Task: estimate the PBEsol ΔSCF on r²SCAN+rVV10 geometries result for a surface Ru atom (bonded to 9 Ru, and to C and O of the adsorbate; 0.1 Å above the adsorbate-free surface's top heavy atom) beside intact adsorbed butanal on adsorbate-free Ru(0001) (coverage 0.99 per nm²) (remark: its lab check passed, but had no case like this).
Answer: binding energy Eb of the ruthenium 3d5/2 level with respect to the Fermi energy after calibration to one experimental line 279.80 eV and binding energy offset of the ruthenium 3d5/2 photoemission peak from the substrate's own peak -0.19 eV

Q: What does r²SCAN ΔSCF on r²SCAN+rVV10 geometries give for a surface Ru atom (bonded to H, 6 Al and 4 Ru; level with the adsorbate-free surface's top heavy atom; one of 2 alike) beside intact adsorbed Al(NMe2)3 on clean RuAl(110) (coverage 1.00 per nm²) (remark: its lab check passed, but had no case like this; its calibration, in a metal, may not carry over)?
A: The binding energy Eb of the ruthenium 3d5/2 level with respect to the Fermi energy after calibration to one experimental line is 278.59 eV.